Simulation summary

## PtNi₅ [P6̄m2, no. 187], -1.5% biaxial strain parallel to (0001)
MEAM (force field) results
minimum optical phonon frequency ω_min at the Γ point (imaginary modes negative): 55.74 cm^-1